Simulation summary

TaN(001)–amorphous Al<sub>2</sub>O<sub>3</sub>–TaN(001) junction, model's 2 Ta atoms bonded to five N and one Ta in the electrode in a stack by PBEsol on r²SCAN geometries (remark: atoms' shifts narrowly missed their lab check; one small model of the interface; the stack has a lower, rebuilt form) → mean ΔE<sub>B</sub>(Ta 4f) (initial state, relative to the electrode-interior mean) -0.51 eV, min. initial-state Ta 4f BE shift vs. the mean BE inside the electrode -0.79 eV, maximum initial-state Ta 4f core-level shift relative to the mean line inside the electrode -0.22 eV